First-principles data

According to transition-state theory on r2SCAN+rVV10, the reaction Ru(EtCp)2 → C14H17Ru* + H* (by C-H scission; Ru(EtCp)2 = bis(ethylcyclopentadienyl)ruthenium) at a full inhibitor layer of (dimethylamino)trimethylsilane (bound by SiMe3(NMe2) → SiC4H12N* + CH3*; 1.1 per nm²) on bare WC(0001), ending in W (0.88 nm² cell, gas at 10 Pa) (remark: not checked against measurements; an unconfirmed saddle; with estimated vibrations) has a log10 of the back-reaction rate constant in s⁻¹ at 250 °C of 3.4 and a log10 of the reaction probability at 250 °C of -1.3.
According to transition-state theory on optB88-vdW//r2SCAN+rVV10, the reaction O-H* + Ir(MeCp)(chd) → O-Ir(chd)* + MeCpH (Ir(MeCp)(chd) = (1,3-cyclohexadiene)(methylcyclopentadienyl)iridium) on amorphous SiO$_2$ surface with an OH density of 4.1 nm⁻² (1.45 nm² cell, gas at 10 Pa) (remark: r2SCAN+rVV10 missed its lab check on sticking probabilities; a lower path may exist; one patch of a glass that a learned potential made; the slab has a lower form) has an Arrhenius parameter E$_a$ for the rate constant from the adsorbed state at 250 °C of 1.52 eV, a log10 of the surface reaction rate constant relative to the adsorbed state, k in s⁻¹, T = 250 °C of -1.5, a log10 of the back-reaction rate constant in s⁻¹ at 250 °C of 3.4 and a log10 of the reaction probability at 250 °C of -8.2.
According to transition-state theory on r2SCAN+rVV10, the reaction [C6H6N]* + HfCl4 → Cl* + [C6H6N]HfCl3 at a full inhibitor layer of aniline (bound by aniline → C6H6N* + ½ H2; 3.5 per nm²) on W(110), with half a layer of O in threefold hollows (2×1) (1.70 nm² cell, gas at 10 Pa) (remark: not checked against measurements; from a constrained structure, not a true saddle; the top may be a constrained point on the way into the layer; with estimated vibrations) has a base-10 logarithm of the per-site net rate in s⁻¹ at 150 °C, assuming no competing reactions of -13.0, a base-10 logarithm of the per-site net rate in s⁻¹ at 250 °C, assuming no competing reactions of -10.5 and a base-10 logarithm of the per-site net rate in s⁻¹ at 350 °C, assuming no competing reactions of -8.8.
According to transition-state theory on HSE06-D3(BJ)//r2SCAN+rVV10, the reaction Ru(dmbd)(CO)3 → RuC9H10O3* (in which the surface's O-H bond parts; Ru(dmbd)(CO)3 = tricarbonyl(2,3-dimethylbutadiene)ruthenium) on hydroxylated wurtzite ZnO(0001), with 5.6 bridging OH per nm² (1.08 nm² cell, gas at 10 Pa) (remark: r2SCAN+rVV10 missed its lab check on sticking probabilities; a lower, reacted state exists; the polar slab has an unscreened field; the product can fall back, so it assumes a further step that takes 1 s) has a base-10 logarithm of the per-site net rate in s⁻¹ at 150 °C, assuming no competing reactions of -0.8, a base-10 logarithm of the per-site net rate in s⁻¹ at 250 °C, assuming no competing reactions of -3.8, a base-10 logarithm of the per-site net rate in s⁻¹ at 350 °C, assuming no competing reactions of -5.9 and a base-10 logarithm of the per-site net rate in s⁻¹ at 450 °C, assuming no competing reactions of -7.4.
According to optB88-vdW//r2SCAN+rVV10, the reaction [C4H9S]* + TiI4 → I* + [C4H9S]TiI3 at a full inhibitor layer of butanethiol (bound by BuSH → C4H9S* + ½ H2; 6.1 per nm²), less one molecule per cell, on bare Cu(111) (1.48 nm² cell) (remark: not checked against measurements; from a constrained structure, not a true saddle; the top may be a constrained point on the way into the layer) has a transition-state energy referenced to the reactants at infinite separation of 0.96 eV.
At the transition-state theory on r2SCAN+rVV10 level, the reaction Ru(dmbd)(CO)2* + H2 → RuH(dmbd)(CO)2* + H* (with that H on an atom that held the fragment) on amorphous MoO3 with 4.1 OH per nm² (a model of molybdenum's native oxide), carrying the product of Ru(dmbd)(CO)3 → Ru(dmbd)(CO)2* + CO (1.46 nm² cell, gas at 10 Pa) (remark: not checked against measurements; from a constrained structure, not a true saddle; its electronic state is in doubt; one patch of a glass that a learned potential made; the precursor's own reaction is doubtful; the reference surface relaxed to a lower form; with estimated vibrations) shows a log10 of the back-reaction rate constant in s⁻¹ at 250 °C of 0.7.
At the r2SCAN+rVV10 level, MoO2Cl2 adsorbed on a full inhibitor layer of butanal (bound by butanal → C4H7O* + ½ H2; 3.8 per nm²) on bare Ru(0001) (1.57 nm² cell) shows a closest approach of the molecule's Cl to any surface Ru atom of 2.41 angstrom, a nearest-neighbour distance from the molecule's Mo to inhibitor O of 2.02 angstrom, a height of the precursor Mo atom above the topmost heavy atom of the undisturbed layer of -0.6 angstrom and a Bader charge of the adsorbate of -0.18 e.
According to transition-state theory on HSE06-D3(BJ)//r2SCAN+rVV10, the reaction Ge-H* + RuO4 → Ge-(RuO4·H)* on Si0.5Ge0.5(100), with OH on each dimer's Si and H on its Ge, on alternate sides of the row (1.22 nm² cell, gas at 10 Pa) (remark: r2SCAN+rVV10 missed its lab check on sticking probabilities; a lower, reacted state exists; an electron probably moves on adsorption; its electronic state is in doubt; one random arrangement of the alloy) has a base-10 logarithm of the per-site net rate in s⁻¹ at 150 °C, assuming no competing reactions of 4.3, a base-10 logarithm of the per-site net rate in s⁻¹ at 250 °C, assuming no competing reactions of 4.2, a base-10 logarithm of the per-site net rate in s⁻¹ at 350 °C, assuming no competing reactions of 4.0 and a base-10 logarithm of the per-site net rate in s⁻¹ at 450 °C, assuming no competing reactions of 3.8.